{"formula": "Zn3BeO4", "sg": "Pmn21", "xc": "r2SCAN", "remark": "signs depend on the cell's orientation", "bare electronic contribution to r33 [pm/V]": -1.48, "bare electronic contribution to r13 [pm/V]": 0.71, "bare electronic contribution to r23 [pm/V]": 0.71, "bare electronic contribution to r42 [pm/V]": 0.69, "bare electronic contribution to r51 [pm/V]": 0.70}
{"formula": "cubic CsGeBr3", "sg": "Pm-3m", "xc": "r2SCAN+rVV10", "remark": "has imaginary modes", "lowest phonon frequency ω_min (imaginary shown as negative) [cm^-1]": -99, "high-frequency edge of the phonon DOS [cm^-1]": 187, "highest zone-centre LO frequency [cm^-1]": 161}